Simulation summary

Formula; Space group; Case; Theory; Remark; Result
gas-phase reaction ZrH4 + H2S → ZrH3(SH) + H2; -; -; ωB97M(2)//PBE0-D3(BJ); not checked against measurements; ΔH_298K for the reaction -146.3 kJ mol⁻¹
Si₂₇C₁₈O₄₅H₅₄ supercell representing low-k OSG (SiCOH) with 2 terminal methyls per 3 Si; -; reaction Si-O + H2 → Si-H + H-O of one molecule with one Si-O bond, before the reactant molecule is introduced, at a 1.61 Å bond chosen as representative, target Si bound to 4 O, leaving-group O shared by 2 Si with a bridging angle of 145°; r2SCAN+rVV10; the glass is a bond-switching model; "q_Bader(attacked Si) 3.27 e; Bader effective charge of the departing O atom -1.64 e"
the aqueous equilibrium [Cu(H2O)4]⁺ + C2H3N4⁻ ⇌ [Cu(C2H4N4)(OH)] + 3 H2O; -; ligand, in any protonation state: 3-amino-1,2,4-triazole; PBE0-D3(BJ)/SMD//B3LYP-D4 with no outer waters; "the same calculation in ωB97M-V/SMD missed its lab check; the method's mean absolute error on like measurements is 8.8 log units"; log K for binding at 25 °C 18.1
amorphous InGaZnO₄; -; "O atom (neighbours Ga at 1.89 Å (which has 4 O), Zn at 1.98 Å (4 O), Zn at 2.15 Å (5 O); H at 2.23 Å; 2.23 Å from the defect) with the most spin in its sphere at interstitial H (charge 0; as H on metal; nearest metals Zn at 1.7 Å, Ga at 2.2 Å, Zn at 2.8 Å, Ga at 2.8 Å and Ga at 3.0 Å)"; HSE06 on r2SCAN geometries; "a learned potential made the glass; this form is never the stable one in HSE06"; "isotropic ¹⁷O hyperfine constant a_iso -42.0 MHz; ¹⁷O hyperfine tensor eigenvalue closest to zero 3.0 MHz; ¹⁷O hyperfine principal value (intermediate in magnitude) 3.0 MHz; largest-magnitude principal value of the ¹⁷O hyperfine tensor -133 MHz"
vacant O site near the boundary between non-crystalline HfO₂ and non-crystalline Al₂O₃; -; a-Al₂O₃ side, 0.5 Å from interface 2, local coordination 2 Al + 1 Hf; HSE06; "one site in one model; a metastable level; this method missed its lab check; includes rebonding"; "optical (vertical) transition level ε_opt(+1→0) with respect to the valence band maximum of amorphous HfO₂ 4.23 eV; energy gained by relaxing the defect in charge state 0 from the geometry of charge state +1 1.41 eV; optical (vertical) transition level ε_opt(0→+1) with respect to the valence band maximum of amorphous HfO₂ 1.47 eV; energy gained by relaxing the defect in charge state +1 from the geometry of charge state 0 1.35 eV; ΔQ between the relaxed geometries of charge states +1 and 0 4.6 amu^½ Å"
wurtzite ZnO with Be on 8.33% of the cation sites; -; (0001) film at -1% biaxial strain, one quasi-random Zn44Be4O48 cell; r2SCAN; not checked against measurements; "static dielectric constant in the c-plane, strain-clamped 8.53; ε_33^S (static) 9.37"
pristine Cu₂O(111); -; ordered monolayer of the thiol C10H5F17S (R-SH → RS* + H*, R = 1H,1H,2H,2H-perfluorodecyl, H* on a surface anion), coverage 2.15 molecules nm⁻², 2 per surface cell; BEEF-vdW on rev-vdW-DF2 geometries; "not checked against measurements; a non-stoichiometric surface may be more stable; includes a rearrangement of the surface"; reaction energy per molecule relative to the uncoated surface and gas-phase molecules (negative = favorable) -2.40 eV
monoclinic HfO₂; P2₁/c, no. 14; F-H pair (F_O–Hᵢ), O site, CN = 4 (Hf), d_avg = 2.20 Å, M = 1 μB (q = -1), 0 μB (q = -2), metastable at q = -1; DD-r2SCAN; "it has rearranged away from the named sites; one charge is never the lowest (negative U); such values missed their lab check"; vertical electron photoionization energy of the defect in charge state -2 1.80 eV